Calculated properties

A Hf atom (in Cl2HfO; bonded to O and 2 Cl, and to 2 O of the surface) of the adsorbed product of the step O-HfCl3* + O → O-HfOCl2* + Cl (earlier: HfCl4 binds at O-H and loses Cl as HCl) on (101)-oriented α-cristobalite SiO2 with a single-silanol surface concentration of 4.9 × 10¹⁴ cm⁻² (at a coverage of 0.61/nm²) was studied in r2SCAN+rVV10 (remark: the product may have lower forms), where its bond length d(Hf-O) equals 1.97 Å, its smallest bond length d(Hf–Cl) equals 2.34 Å, its distance from Hf to its farthest bonded Cl neighbor equals 2.38 Å, its min. Hf-O bond length (to surface) equals 1.92 Å, its d_max(Hf–O) to the surface equals 2.29 Å and its Δz above the uppermost heavy atom of the adsorbate-free surface equals 1.2 Å.